First-principles data

When MoO2Cl2 adsorbed on bare amorphous HfO2 (coverage 0.84 per nm², intact) is calculated with r2SCAN+rVV10 (remark: one small patch, and a learned potential made the glass), the deformation energy of the substrate is 1.81 eV, the energy cost of distorting the adsorbate from its free geometry to its adsorbed geometry is 2.44 eV, the interaction energy (E_int) of the distorted fragments, adsorbate and surface is -7.33 eV, the non-local van der Waals contribution to the adsorption energy is -0.44 eV, the ΔZPE_ads is 0.04 eV and the highest-frequency harmonic mode of the adsorbate is 1039 cm⁻¹.
We ran r2SCAN meta-GGA on polar o-Hf0.5Zr0.5O2 co-doped with cation-site La (6.25%) and anion-site Cl (3.12%) (zero stress, single Hf15Zr15La2O62Cl2 SQS, lowest-energy unconstrained switching path found, 32 f.u. reversed) (remark: not checked against measurements) and found that its polarisation switching barrier is 41.1 meV per formula unit.
We ran r2SCAN meta-GGA on an O atom (bonded to 3 In; 3.56 Å from the defect) at interstitial H (charge -1; as H on metal; nearest metals In at 1.8 Å, In at 2.0 Å, Ga at 2.9 Å, In at 3.1 Å and In at 3.3 Å) in amorphous In-Ga oxide (In:Ga = 3:1) (remark: such values missed their lab check; a learned potential made the glass; usually not the lowest form at this charge) and found that its C_Q (e²qQ/h) of ¹⁷O is 5.88 MHz and its EFG tensor asymmetry is 0.43.
We ran rev-vdW-DF2//r2SCAN+rVV10 on the reaction OH(surface) + HBr(g) → Br(surface) + H2O(g) on hydroxylated rutile SnO2(110) with 4.7 terminal and 4.7 bridging OH per nm², 9.3 OH per nm² of which were then replaced by Br (A = 1.29 nm² per surface cell) (remark: not checked against measurements; sensitive to the slab's thickness) and found that its average ΔE of reaction over the coverage range from zero to the present coverage is 0.10 eV and its mean energy change of the reaction on going from 7.0 nm⁻² to this coverage is 0.82 eV.
When an N dangling bond (backed by two Si and one Ga) (charge 0; spin moment 1 μB; 1.1 Å into the amorphous Si3N4 from the interface at the Ga face (0001) of GaN; nearest its centre are N at 0.0 Å, Si at 1.8 Å and Si at 1.8 Å) in a stack of Si3N4/GaN structure with polar interfaces is calculated with PBEsol on HSE06 geometries (remark: atoms' shifts narrowly missed their lab check; one small model of the interface), the defect-induced initial-state Si 2p CLS of a single atom at 3.2 Å from the centre of the defect is 0.09 eV.
We ran transition-state theory on PBEsol on a single Co adatom on Ru(0001) with Sb in a quarter of its top layer (remark: not checked against measurements; the added element's arrangement is assumed) and found that its site-to-site jump frequency per path along the easiest direction at 25 °C is 2.6 s⁻¹, its site-to-site jump frequency per path along the easiest direction at 100 °C is 670 s⁻¹, its site-to-site jump frequency per path along the easiest direction at 250 °C is 380000 s⁻¹ and its site-to-site jump frequency per path along the easiest direction at 400 °C is 1.3e+07 s⁻¹.
When vanadium substituting for silicon complexed with a carbon interstitial in 4H-SiC (P63mc, #186) (4H structure, charge state +3, at the silicon site coordinated by 4 carbon atoms at 1.88 to 1.89 Å) is calculated with r2SCAN meta-GGA (remark: such values missed their lab check; the frozen core may make Si's shifts 10 to 20% too large), the Si 2p initial-state CLS (binding-energy scale, perfect-crystal reference) of one atom at a distance of 2.9 Å from the defect centre is 2.07 eV, the initial-state Si 2p core-level shift (CLS) in binding energy vs. pristine bulk, mean over 2 atoms 3.0 Å from the defect centre is 1.35 eV, the initial-state Si 2p core-level shift (CLS) in binding energy vs. pristine bulk, mean over 2 atoms 3.2 Å from the defect centre is 1.46 eV and the initial-state Si 2p core-level shift (CLS) in binding energy vs. pristine bulk, mean over 2 atoms 3.3 Å from the defect centre is 1.15 eV.
When the fragmentation of adsorbed Si3H8 into adsorbed SiH3SiHSiH3 and one hydrogen adatom on the Si-terminated (111) face of C54 TiSi2 precovered with fluorine at an areal density of 15.4 atoms/nm² (lateral cell area: 1.36 nm²) is calculated with rev-vdW-DF2 (remark: this method missed its lab check on clean surfaces' barriers; the layer has a lower arrangement that the search missed; the surface itself rearranges; counts from the reactant's rearranged layer; the top may be too high, as its layer is in a higher form than the reactant's; may include a further rebuilding of the surface; it binds differently on the clean surface; the clean surface's value is doubtful), the change in apparent activation energy relative to the clean surface, both measured from the gas phase is 2.85 eV.